Calculated properties

Within r2SCAN meta-GGA, Si diffusion along the (21-31) twin boundary in hcp Ru (remark: this method missed its lab check) is found to have an energy of the substitutional Si above the most stable state of Si there of 0.00 eV, an energy of the pair of substitutional Si and a vacancy on Ru sites above the most stable state of Si there of 1.41 eV and an energy of the Si interstitial or interstitialcy above the most stable state of Si there of 0.41 eV. A surface Ga atom (bonded to H and 3 O; 0.2 Å below the adsorbate-free surface's top heavy atom) beside reacted SiHMe3 (split into C3H9Si (on O) and H (on Ga)) on β-Ga₂O₃ (010) surface without adsorbates (θ = 0.73 nm⁻²) was studied in r2SCAN+rVV10 (remark: the surface is metastable, as it has a lower form; other products may be lower), where its bond length Ga-H equals 1.53 Å, its shortest bond length Ga-O equals 1.79 Å and its longest bond length Ga-O equals 2.02 Å. Within BEEF-vdW on rescaled rev-vdW-DF2 geometries, near-surface outward diffusion of atomic O in the Si-terminated ZrSi₂(021) slab (axes c < a < b, the most weakly bound atom of an adsorbed layer of 4.9 O atoms/nm² (3 per cell), with the others left on the surface, from its most stable site up to 2.58 Å deep to that on the surface) (remark: not checked against measurements) is found to have an overall barrier (without zero-point energy) of 0.73 eV. Within HSE06 hybrid DFT, an O vacancy in amorphous In-W oxide (In:W = 14:1) (mean over 3 sites with 2 In around the O site, Fermi level at the conduction band minimum, against ½O2) (remark: a learned potential made the glass; not checked against measurements; single trapped electrons weren't searched, and may be lower in hybrids; some of its traps are shallow in r2SCAN, and may ionise in a larger cell; at some sites another trap is over 1 eV lower) is found to have a formation energy (charge 0) of 4.51 eV. The etch step *SnF2 + HCl(g) → *SnF2-Cl + H (on 1 O) (HCl splitting its H-Cl bond) on fluorinated rutile-phase SnO₂(110) carrying 4.7 on-top F and 4.7 bridging F per nm² (Sn site with starting neighbours O 2.02, O 2.02, O 2.03, O 2.03, F 2.08, F 2.08 Å, cell area 1.29 nm²) was studied in HSE06-D3(BJ)//r2SCAN+rVV10 (remark: not checked against measurements; sensitive to the slab's thickness), where its transition-state energy (relative to the separated reactants) equals 1.06 eV and its reverse barrier equals 0.10 eV. Diffusion of interstitial Ir in Hf (P6₃/mmc, no. 194) was studied in RPBE on r2SCAN geometries (remark: not checked against measurements; a lower path may be missing; activation energies built on it missed their lab check), where its migration barrier (in all three dimensions) equals 0.24 eV. Within r2SCAN + Landauer transport, Ru in the core of the Σ13 (320)[001] STGB in FCC Cu (solute in place of Cu, solute density per area 1.45 nm⁻²) (remark: this method missed its lab check on pure metals' clean boundaries; what a magnetic solute adds depends strongly on the functional; the functionals differ on the solute's moment; may not be converged) is found to have a specific resistance of one spin channel alone (spin up) of 0.433 fΩ m² and a specific resistance of one spin channel alone (spin down) of 0.745 fΩ m². Within HSE06 hybrid DFT, Na on Ga's site in zinc-blende GaAs (F-43m) (charge -1, spin 1/2, about C3v symmetry, nucleus: Ga with 4 As at 2.44 to 2.46 Å, 2.44 Å from the atom with the most spin, mean of 3 alike) (remark: the isotropic part lacks core polarization) is found to have a principal ⁶⁹Ga hyperfine value (smallest in size) of -52.7 MHz, a principal ⁶⁹Ga hyperfine value (middle in size) of -53.5 MHz and a principal ⁶⁹Ga hyperfine value (largest in size) of -59.5 MHz.